Computed values

r²SCAN+rVV10 predicts that Eu2CdAs2 in Cmc21 has an elastic constant (C11) of 108 GPa, an elastic constant (C12) of 37.7 GPa, an elastic constant (C13) of 32.5 GPa, an elastic constant (C22) of 81.5 GPa, an elastic constant (C23) of 34.0 GPa and an elastic constant (C33) of 49.3 GPa.
r²SCAN gives Sc6As5Te in C2/m an elastic constant (C44) of 71.0 GPa, an elastic constant (C55) of 71.1 GPa, an elastic constant (C66) of 59.7 GPa, an elastic constant (C15) of -15.4 GPa, an elastic constant (C25) of 16.8 GPa and an elastic constant (C35) of 0.3 GPa.
r²SCAN predicts that La2Pd2AsPO2 in P4mm has an elastic constant (C11) of 180 GPa, an elastic constant (C12) of 57.9 GPa, an elastic constant (C13) of 70.6 GPa, an elastic constant (C33) of 107 GPa, an elastic constant (C44) of 38.2 GPa and an elastic constant (C66) of 51.1 GPa.
r²SCAN predicts that YMg2Cu9 in P63/mmc has an elastic constant (C11) of 176 GPa, an elastic constant (C12) of 82.6 GPa, an elastic constant (C13) of 76.8 GPa, an elastic constant (C33) of 190 GPa and an elastic constant (C44) of 42.5 GPa.
r²SCAN+U predicts that Sr3TiV2O9 in C2 has an elastic constant (C46) of 4.8 GPa.
r²SCAN+rVV10 gives C9H9ClCuN5 in P-1 an elastic constant (C45) of -6.9 GPa, an elastic constant (C46) of 3.7 GPa and an elastic constant (C56) of -5.2 GPa.
r²SCAN+U gives Fe5W(PO4)6 in P1 an elastic constant (C44) of 50.0 GPa, an elastic constant (C55) of 50.0 GPa, an elastic constant (C66) of 50.0 GPa, an elastic constant (C14) of 8.7 GPa, an elastic constant (C15) of -2.3 GPa and an elastic constant (C16) of 0.0 GPa.
r²SCAN gives Sc2PtCu2 in Immm an elastic constant (C11) of 176 GPa, an elastic constant (C12) of 137 GPa, an elastic constant (C13) of 105 GPa, an elastic constant (C22) of 156 GPa, an elastic constant (C23) of 81.3 GPa and an elastic constant (C33) of 152 GPa.
r²SCAN+rVV10 predicts that K3DyAs2S8 in C2/c has an elastic constant (C44) of 8.0 GPa, an elastic constant (C55) of 14.7 GPa, an elastic constant (C66) of 10.3 GPa, an elastic constant (C15) of 3.6 GPa, an elastic constant (C25) of 1.8 GPa and an elastic constant (C35) of 10.7 GPa.
r²SCAN predicts that Hf3IrAl3Si2 in P-62m has an elastic constant (C11) of 201 GPa, an elastic constant (C12) of 108 GPa, an elastic constant (C13) of 119 GPa, an elastic constant (C33) of 260 GPa and an elastic constant (C44) of 101 GPa.
r²SCAN predicts that Y2WCoSi2C in Cm has an elastic constant (C44) of 101 GPa, an elastic constant (C55) of 70.4 GPa, an elastic constant (C66) of 70.1 GPa, an elastic constant (C15) of 16.3 GPa, an elastic constant (C25) of 1.1 GPa and an elastic constant (C35) of -16.7 GPa.
r²SCAN predicts that YScSe3 in Cmcm has an elastic constant (C11) of 148 GPa, an elastic constant (C12) of 43.2 GPa, an elastic constant (C13) of 45.5 GPa, an elastic constant (C22) of 117 GPa, an elastic constant (C23) of 52.4 GPa and an elastic constant (C33) of 126 GPa.
r²SCAN predicts that LaPt3As in P4/nmm has an elastic constant (C11) of 223 GPa, an elastic constant (C12) of 96.3 GPa, an elastic constant (C13) of 121 GPa, an elastic constant (C33) of 266 GPa, an elastic constant (C44) of 61.4 GPa and an elastic constant (C66) of 56.7 GPa.
r²SCAN+rVV10 predicts that Ba3Sb2Se7 in C2/c has an elastic constant (C44) of 13.8 GPa, an elastic constant (C55) of 16.9 GPa, an elastic constant (C66) of 11.1 GPa, an elastic constant (C15) of 2.8 GPa, an elastic constant (C25) of 0.1 GPa and an elastic constant (C35) of 0.8 GPa.
r²SCAN gives Ca2PtGa3 in Cm an elastic constant (C44) of 42.9 GPa, an elastic constant (C55) of 36.7 GPa, an elastic constant (C66) of 43.1 GPa, an elastic constant (C15) of -5.0 GPa, an elastic constant (C25) of 15.1 GPa and an elastic constant (C35) of -4.1 GPa.
r²SCAN predicts that Li5NAt2 in Immm has an elastic constant (C44) of 9.9 GPa, an elastic constant (C55) of 6.4 GPa and an elastic constant (C66) of 20.9 GPa.